Computed values

As incorporated on the O sublattice in monoclinic zirconium oxide (P2$_{1}$/c) (charge +2, spin 1/2, on the O site with 3 Zr at a mean 2.09 Å, about C1 symmetry, nucleus: Zr with 6 O at 2.05 to 2.21 Å and 1 As at 2.58 Å, 2.58 Å from the atom with the most spin) was studied in HSE06 (remark: this charge is never the stable one; the sign means little, as η is near 1), where its quadrupole coupling eQVzz/h of ⁹¹Zr equals 40.4 MHz and its field-gradient asymmetry η equals 0.97.